First-principles data

DFT-r2SCAN gives the (100) lanthanum cobalt oxide surface (Pnma) (10.6 Å film) an E_vac − E_F of 5.01 eV.
v2-sregTM gives the (100) TiNi₅Cu₂ surface (I4/mmm) (3.6 Å film) an E_vac − E_F of 4.80 eV.
DFT-r2SCAN gives the (100) Ge₂Te₂S surface (Cmc2₁) (7.7 Å film) an E_vac − E_F of 5.17 eV.
DFT (LDA) gives the (110) HfPdZn₄ surface (P4/mmm) (10.6 Å film) an E_vac − E_F of 4.11 eV.
DFT-PBEsol predicts that the (100) YHf₂Zr₃N₆ surface (C2/m) (20.6 Å film) has an E_vac − E_F of 2.43 eV.
DFT-r2SCAN gives the (112̄0) TaNb₂VN₄ surface (P6̄m2) (5.8 Å film) (remark: doubtful) an E_vac − E_F of 4.05 eV.
DFT-r2SCAN gives the (110) surface of MoNi2Cu (P4/mmm) (5.5 Å film) an E_vac − E_F of 4.59 eV.
HSE06+D3(BJ) predicts that a sheet of VSn2Se6 (R-3) (2 layers) (remark: not the ground state; doubtful) has an E_vac − E_F of 5.81 eV.
DFT-r2SCAN predicts that a (110) film of BeSnSb2 (about 11 Å thick (on the ordered crystal's own axes)) has an E_vac − E_F of 4.67 eV.
DFT-HSE06 predicts that the (100) SrTaIr surface (P4/nmm) (11.3 Å film) has an E_vac − E_F of 3.18 eV.
optB88-vdW gives the (112̄0) TiTaCN surface (R3m) (9.2 Å film) an E_vac − E_F of 3.90 eV.
DFT-PBEsol predicts that the (112̄0) ScNbC₂ surface (P6₃/mmc) (6.4 Å film) has an E_vac − E_F of 3.59 eV.
DFT-r2SCAN gives the (001) molybdenum disilicide surface (Pnma) (12.5 Å film) an E_vac − E_F of 3.69 eV. In experiments on MoSi2 (I4/mmm), the work function is 4.5 eV.
DFT-HSE06 predicts that a (110) slab of HfTa₂Mn₃ (about 9 Å thick, with Re for the outermost Mn) has an E_vac − E_F of 4.97 eV.
DFT-PBEsol predicts that the Sb_W defect in a sheet of tungsten diselenide (1 in 12) has an E_vac − E_F of 4.88 eV.
DFT-r2SCAN predicts that the (100) Zr₈Cu surface (I4/mmm) (9.5 Å film) has an E_vac − E_F of 3.44 eV.